Si(110), with one H on each top Si atom, etch step (*Si)(*SiH)2Si(OH) + H2O2(g) → (*SiH)2Si(OH)2 + *Si(OH) (H2O2 breaking the Si-Si back bond), 1.25 nm² cell | r²SCAN+rVV10 | length of the new Si-O bond in the product (shorter of two) 1.67 Å | length of the new Si-O bond in the product (longer of two) 1.67 Å